crystal	symmetry	case	functional	remark	result	observed
rhombohedral Hf2 Mo3 Nb1	R-3m	-	HSE06	without LO-TO splitting	highest phonon wavenumber at q = 0 (without LO–TO splitting) 326 cm⁻¹	-
monoclinic Al5 As7 Ga3 P1	Pm	under uniaxial strain of -1.6% in the [001] direction	PBEsol	-	electron effective mass m* 0.13 m₀	-
rhombohedral F6 Mo1 Zn1	R-3	-	r2SCAN	-	net magnetic moment μ 0.2 μB per atom	-
ilmenite-type zinc metatitanate	R-3	+3% (0001) biaxial strain	PBEsol	-	calculated direct band gap 3.015 eV	unstrained ZnTiO3 (R-3): band gap = 3.1 eV
trigonal Cd2 Se1 Te1	P3m1	-	PET-MAD-S 1.6+D3(BJ) (machine-learned potential)	-	bulk modulus B0 43 GPa	-
Pb4SbAsBr2	I-4m2	+4.5% biaxial strain in the (001) plane	HSE06	-	calculated direct band gap 0.411 eV	-
HfZr3Sb2P2	P3m1	-	HSE06	-	enthalpy of formation -1.3 eV/atom	-
trigonal Ag1 Sc1 Se2	P-3m1	+2.25% (10-10) biaxial strain	HSE06	-	cell length c 6.827 Å; density ρ 5.734 g cm⁻³; mean nearest-neighbour (NN) spacing 2.734 Å; shortest Ag nearest-neighbour distance 2.783 Å; longest Ag–X distance (X = first-shell neighbor) 3.006 Å; (10-10) out-of-plane strain -1.787 %	unstrained Ag1 Sc1 Se2 (orthorhombic, AgErSe2 type, P212121): density = 5.33 g/cm³ (X-ray density)
cubic Al2 O7 Ti2	Fd-3m	-	LDA	doubtful: it includes the strain energy of another functional's geometry	enthalpy of formation -3.0 eV/atom	-
orthorhombic C2 N5 Nb7	Immm	43% unlike-species pairs, Immm ordering	r2SCAN	-	calculated energy gap 0.0 eV	-
trigonal MnSe (manganese selenide)	P-3m1	+2% (0001) biaxial strain	LDA (VWN)	-	net magnetic moment μ 0.0 μB per atom	-
YAgSe2	R-3m	-	PBE0	-	calculated energy gap 3.2 eV	-